Computed values

* Zr2NbN3 (P-3m1, trigonal): SevenNet-l3i5 (machine-learned potential) volume 11.8 Å³/atom
* La2MnCoSi2 (P-4m2, tetragonal), uniaxial [110] strain of +1.2%: PBEsol volume 19.4 Å³/atom